Simulation summary

Compound, Space group, System, Method, Remark, Result
(110) MnPd2In surface, No. 225, 4.5 Å thin film, HSE, -, spin polarisation near the Fermi level -15.46 %; largest spin moment on one atom 4.566 μB
HfMnPd14, No. 123, "neutral hafnium-on-palladium antisite (site 2 of 5), periodic cell with 32 atoms", GGA-PBEsol, -, spin polarisation near the Fermi level -0.09 %; net spin moment of the cell 8.574 μB; largest spin moment on one atom 3.853 μB
(110) MnCu2Ga surface, No. 225, 6.2 Å thin film, r²SCAN, doubtful, spin polarisation near the Fermi level -7.29 %
(001) CoCu8 surface, No. 139, 5.3 Å thin film, r2SCAN+rVV10, -, spin polarisation near the Fermi level -8.31 %; largest spin moment on one atom 1.935 μB
CuIn5, No. 140, "copper-site iron, 1 out of 4", HSE, -, spin polarisation near the Fermi level -3.03 %; net spin moment of the cell 1.979 μB; largest spin moment on one atom 2.843 μB
(11-20) NiAgCu2 surface, No. 160, 3.9 Å thin film, r²SCAN, doubtful, spin polarisation near the Fermi level -51.07 %
Sr2NiCuSb2, No. 187, "nickel-site cobalt, 1 out of 4", optPBE-vdW, -, spin polarisation near the Fermi level -22.38 %; net spin moment of the cell 1.555 μB; largest spin moment on one atom 1.315 μB
(110) ZrTi2V2N5 surface, No. 139, 6.4 Å thin film, GGA-PBEsol, doubtful, spin polarisation near the Fermi level 16.10 %
MgNi2O4, No. 12, -, r²SCAN, -, spin polarisation near the Fermi level 99.95 %; largest spin moment on one atom 0.915 μB
(001) Ti2V2C3 surface, No. 12, 14.8 Å thin film, GGA-PBEsol, -, spin polarisation near the Fermi level -7.34 %; largest spin moment on one atom 0.491 μB
Pt4In7Fe, No. 227, two solute atoms far from each other, TM, doubtful, spin polarisation near the Fermi level -26.89 %
HfZrVSe6, No. 146, -, MS-B86bl, -, spin polarisation near the Fermi level 70.80 %; largest spin moment on one atom 1.518 μB